First-principles data

## Nb2C (niobium carbide) (P-3m1)
LDA results
electronic DOS in a window of about ±0.2 eV centered on the Fermi energy: 0.497 states/eV per atom
average Fermi velocity: 2.976 10⁵ m/s

## (111) fluorite-type PtAl2 surface, d_slab = 6.8 Å
SevenNet-l3i5 (machine-learned potential) results
surface energy: 1.03 J m⁻²

## ordered Al0.75Ga0.25As (P-43m)
PBEsol results
ne − no: 0.000

## MnP-type NiSi, point defect As_Si, doped with 12.5% arsenic
PBEsol results
lattice constant a: 5.128 Å
cell parameter along the b axis: 3.381 Å
unit-cell parameter c: 5.555 Å
mean dopant–neighbour distance over the 8 closest atoms: 2.461 Å
change in average atomic volume: 1.966 %